{"formula": "Si", "sg": "Fd-3m, no. 227", "case": "interstitial H at the full screw dislocation core, Burgers vector 1/2⟨110⟩, line along ⟨110⟩, core structure: glide set, reconstructed with a double period, one defect per 15.4 Å of line", "xc": "r2SCAN", "remark": "this method missed its lab check", "defect–dislocation binding energy at E_F = E_V + 0.21 eV, positive for attraction [eV]": 0.82, "defect–dislocation binding energy at E_F = E_V + 0.57 eV, positive for attraction [eV]": 1.04}
{"formula": "Mo", "sg": "Im-3m, no. 229", "case": "substitutional Au on the Mo site at the 1/2⟨111⟩ screw dislocation, dislocation with b = 1/2⟨111⟩ lying along ⟨111⟩, defect–image distance 8.1 Å along the line", "xc": "PBEsol", "remark": "the same calculation in r2SCAN missed its lab check in other metals", "segregation energy to the dislocation, sign chosen so that positive means attraction [eV]": 1.05}
{"formula": "SiC", "sg": "P63mc, no. 186", "case": "Ga_Si at a 30° Si-core Shockley partial on the (0001) basal plane, 4H polytype, Burgers vector 1/3⟨1-100⟩, line along ⟨11-20⟩, glide plane (0001), core structure: glide set, with its core atoms paired along the line, one defect per 12.3 Å of line", "xc": "HSE06 on r2SCAN geometries", "remark": "the same calculation in r2SCAN missed its lab check in Si", "defect–dislocation binding energy at E_F = E_V + 0.72 eV, positive for attraction [eV]": 1.85, "defect–dislocation binding energy at E_F = E_V + 2.96 eV, positive for attraction [eV]": 0.32}
{"formula": "gallium arsenide GaAs", "sg": "F-43m, no. 216", "case": "Ga-site Fe at the 90° As-core Shockley partial, Burgers vector 1/6⟨112⟩, line along ⟨110⟩, glide plane (111), core structure: glide set, with the double-period reconstruction, one defect per 16.0 Å of line", "xc": "r2SCAN", "remark": "this method missed its lab check in Si; includes the potential of a charged line, which depends on the cell", "defect–dislocation binding energy at E_F = E_V + 0.2 eV, positive for attraction [eV]": 0.46, "defect–dislocation binding energy at E_F = E_V + 0.82 eV, positive for attraction [eV]": 0.75}
{"formula": "gallium nitride GaN", "sg": "P63mc, no. 186", "case": "In substituting for Ga at a mixed (a+c) threading dislocation, Burgers vector b = 1/3⟨11-23⟩, ξ ∥ [0001], glide plane (1-100), most stable core structure found, defect spacing of 10.4 Å along the dislocation line", "xc": "HSE06 on r2SCAN geometries", "remark": "the same calculation in r2SCAN missed its lab check in Si; may not be converged with the cell's size; the clean core glided as it trapped holes", "defect–dislocation binding energy at E_F = E_V + 1 eV, positive for attraction [eV]": 1.10, "defect–dislocation binding energy at E_F = E_V + 2.79 eV, positive for attraction [eV]": 1.10}